compound & space group & case & method & remark & result \\
\hline
cleavage of the Si-N bond in Si(NH$_{2}$)$_{3}$-NHSiH$_{3}$ (Si3N4 cluster model) by aqueous HF in the presence of H$_{3}$PO$_{4}$ & - & 1 M pre-complexed etchant, +3 explicit H2O, associative route & B3LYP-D4/C-PCM & this method missed its lab check; probably overstates the barrier, as another protonated group would leave first; a deeper minimum may come first, from which it would be higher; ωB97M-V's Si-N barriers are far below those from measured etch rates & Gibbs free energy increase at 25 °C between the two points that define the ωB97M-V barrier 41.5 kJ/mol \\
indium gallium oxide (amorphous, 2 In per 1 Ga) & - & O atom (neighbours Ga at 1.82 Å (which has 5 O), In at 2.09 Å (5 O), In at 2.31 Å (6 O); 2.55 Å from the defect) at interstitial H (charge -1; as H on metal; nearest metals Ga at 1.7 Å, In at 1.9 Å, Ga at 3.0 Å, In at 3.2 Å and In at 3.4 Å) & DFT (r2SCAN) & such values missed their lab check; a learned potential made the glass; the structure isn't a minimum in HSE06; usually not the lowest form at this charge & ¹⁷O quadrupole coupling constant (C_Q) 5.24 MHz; asymmetry parameter η of the electric field gradient tensor 0.33 \\
GaAs & F$\bar{4}$3m & Sb_As at the Ga core of the 90° Shockley partial dislocation, Burgers vector 1/6⟨112⟩, line along ⟨110⟩, glide plane (111), core structure: glide set, with the double-period reconstruction, one defect per 16.0 Å of line & dielectric-dependent r2SCAN hybrid on r2SCAN geometries & the same calculation in r2SCAN missed its lab check in Si & defect–dislocation interaction energy at defect charge q = 0, with attraction counted as positive 0.43 eV \\
one bromine atom introduced into the amorphous WN structure & - & in one cell, at the most stable site, with nearby atoms W 2.55, W 2.73, N 2.79, N 2.81, W 2.84, N 2.88 Å away, without zero-point energy & DFT (r2SCAN) & not checked against measurements; a most stable site has a host atom moved to another place, and a lower one may have been missed; a learned potential made the glass & E$_{sol}$ (most stable site, per atom, vs. Br$_{2}$ gas) 0.29 eV \\
Ta$_{2}$AlC & P6$_{3}$/mmc & N hopping between interstitial positions, fast-diffusion direction, parallel to the (001) plane & PBEsol + harmonic transition-state theory on rescaled r2SCAN geometries and vibrations & not checked against measurements; one saddle of the network is mostly a move of host atoms, with an assumed prefactor & log10 diffusivity (m²/s, T = 100 °C) -41.1; log10 diffusivity (m²/s, T = 400 °C) -25.4; log10 diffusivity (m²/s, T = 800 °C) -18.1; Arrhenius activation energy E$_{a}$ of diffusion at 400 °C 2.61 eV; log₁₀[D₀/(m² s⁻¹)] at 400 °C -5.8 \\
InAlP$_{2}$ & P$\bar{4}$m2 & Re at the In position (ReIn) & hybrid DFT (HSE06) & a charge may not be stable & most positive stable charge state 2 e \\
TaN & P-6m2 & Ir on N's site & RPBE on r2SCAN geometries & not checked against measurements & heat of solution of iridium (references: bulk Ir, N$_{2}$) 9.25 eV \\
2H-AlN & - & Si at the Al position (SiAl), charge -1, Cs symmetry, atom: the defect's Si, with 3 N and 2 Al as neighbours & RPBE at r2SCAN's lattice & - & highest local vibrational mode (LVM) frequency with only this atom allowed to move 514 1/cm \\
single Zn adatom on the W(110) surface & - & - & transition-state theory on PBEsol with r2SCAN+rVV10's prefactor & the same calculation in r2SCAN+rVV10 missed its lab check on barriers & k$_{hop}$ per path along the easiest direction (T = 25 °C) 2.3e+07 s⁻¹; k$_{hop}$ per path along the easiest direction (T = 100 °C) 2.2e+08 s⁻¹; k$_{hop}$ per path along the easiest direction (T = 250 °C) 3.1e+09 s⁻¹; k$_{hop}$ per path along the easiest direction (T = 400 °C) 1.3e+10 s⁻¹ \\
Re & P63/mmc & V migration by the vacancy mechanism, on Re's site, paired with a vacancy of Re & optB86b-vdW on r2SCAN geometries & the same calculation in r2SCAN missed its lab check on differences between solutes & diffusion activation energy at the equilibrium vacancy concentration 4.74 eV; Q at fixed vacancy concentration 1.40 eV \\
HfO2 & Pca21 & Al on Hf's site next to a vacancy of O, charge 0, spin 1/2, on the O site with 4 Hf at a mean 2.18 Å, about C1 symmetry, nucleus: O with 3 Hf at 2.04 to 2.15 Å, 5.09 Å from the atom with the most spin & DD-PBE0 on HSE06 geometries & the electron may be partly the host's own & a$_{iso}$(¹⁷O) -9.86 MHz; A$_{dip}$(¹⁷O) (A∥ = A$_{iso}$ + 2A_dip) -1.77 MHz; ¹⁷O quadrupole coupling constant 2.06 MHz; local spin population from Voronoi analysis 0.012 electrons \\
beta-Si$_{3}$N$_{4}$ & - & Ti-Mg pair (TiSi–MgSi), total magnetic moment 0 μB for q = -2 and 1 μB for q = -3 & HISS & the pair isn't bound at some charges & mass-weighted structural difference ΔQ = (Σ m$_{i}$ ΔR_i²)^½ between charge states -2 and -3 0.96 amu^½ Å; largest atomic displacement between the -2 and -3 charge states 0.10 Å \\
near-interface H_i at the GaN(1$\bar{1}$00)/SiO$_{2}$ interface & - & 5.3 Å into GaN off interface 1, relaxed to 1 N bond(s) at charge +1 and to 3 Ga bond(s) at charge -1 & TASK & one site in one model; a metastable level in HSE06; the same calculation in HSE06 missed its lab check & E(0/-1) − E$_{V}$, with E$_{V}$ of GaN 1.34 eV \\
α-Ga$_{2}$O$_{3}$ & - & Mn interstitial ($\mathrm{Mn_{i}}$) & r2SCAN with HSE06 band edges & a lower state may be missing; an unsure finite-size correction & 0–0 transition energy for electron capture starting from charge state +4 2.64 eV; d$_{FC}$ (electron capture, initial charge state +4) 0.83 eV; mean phonon energy ħω for electron capture at q = +4 69 meV; lower bound on the Huang–Rhys factor S for electron capture in charge state +4 12.0; classical barrier for nonradiative electron capture in the +4 charge state 0.98 eV; full width at half maximum of the emission band at room temperature for electron capture at charge +4 0.61 eV \\
SiO2 on the polar faces of 4H-SiC & - & O atom (bonded to 2 Si at 1.65 to 1.69 Å with an angle of 144°; 1.1 Å from the defect's centre; 0.4 Å into the 4H-SiC from the interface at the Si face (0001) of 4H-SiC) at a C vacancy (charge 0; 1.3 Å into the 4H-SiC from the interface at the Si face (0001) of 4H-SiC) in a stack & HSE06 ΔSCF & atoms' shifts narrowly missed their lab check; one small model of the interface; atoms move off their sites; includes this model's interface dipole & oxygen 1s binding energy minus its average over the interior of the amorphous SiO$_{2}$ lacking the defect -0.84 eV \\
4H-SiC & - & vanadium at the Si position next to P at the Si position, polytype 4H, defect charge 0, local symmetry C1 & DFT (r2SCAN) & - & average P–C bond length over 3 bonds to the defect P 1.805 Å; total spin moment m$_{spin}$ 2 Bohr magnetons \\